First-principles data

- Cu2MnZrTe4 (Fmm2): DFT-PBEsol formation energy -0.16 eV per atom
- O (C2/m, monoclinic): DFT (LDA) theoretical band gap 1.18 eV